First-principles data

When Ga3PAs2 [P-3m1, no. 164] (in the unit cell of In3PAs2) is calculated with PBEsol, the calculated electronic band gap is 0.00 eV.

We ran HSE06 on TiAl2BaO6 [R-3, no. 148] (in the unit cell of BaAl2HfO6) and found that its calculated electronic band gap is 4.78 eV.

When GaFeMnW [P4_222, no. 93] (at p = 10 GPa) is calculated with LAK, the calculated electronic band gap is 0.00 eV.

When Ga5Ir2 [C2/c, no. 15] is calculated with HSE03, the calculated electronic band gap is 0.00 eV.

When KRbNaHoF6 [F-43m] is calculated with PBEsol, the calculated electronic band gap is 0.91 eV.

We ran r2SCAN on Ta5V3 [P4/mmm, no. 123] and found that its calculated electronic band gap is 0.00 eV.

When Ca2HfMoO6 [Fm-3m] is calculated with PBEsol, the calculated electronic band gap is 0.00 eV.

When K2NaTa3O9 [P-3m1] (-2.4% biaxial strain in the (0001) plane) is calculated with DD-RSH-CAM, the calculated electronic band gap is 4.36 eV.

When high-pressure clinoenstatite (MgSiO3) (biaxial ε_∥ = -1%, (100) plane) is calculated with mBEEF, the calculated electronic band gap is 5.89 eV. Measurements on unstrained MgSiO3 (enstatite, Pbca) find a band gap of 8.8 eV (300 K, normal-incidence specular reflectance).

When VNbTi2Si4 [Pmmm, no. 47] is calculated with HSE06, the calculated electronic band gap is 0.00 eV.

We ran rVV10 on C18H16N4O2 [P-1, no. 2] (at p = 2 GPa) and found that its calculated electronic band gap is 1.43 eV.

We ran SG4 on Ni3Si4 [C2/m, no. 12] (biaxial ε_∥ = +2.4%, (010) plane) and found that its calculated electronic band gap is 0.00 eV.

We ran OFR2 on Al3CoRh2 [P4/mmm, no. 123] and found that its calculated electronic band gap is 0.00 eV.

We ran optB88-vdW on PdBa2O2F2 [I4/mmm, no. 139] and found that its calculated electronic band gap is 0.00 eV.

When Al2CuNi [P4/mmm, no. 123] (biaxial ε_∥ = +1%, (001) plane) is calculated with WC, the calculated electronic band gap is 0.00 eV.

We ran r2SCAN50 on TiPt2S2Se4 [Cm] (+4.5% shear strain between [100] and [010]) and found that its calculated electronic band gap is 3.08 eV.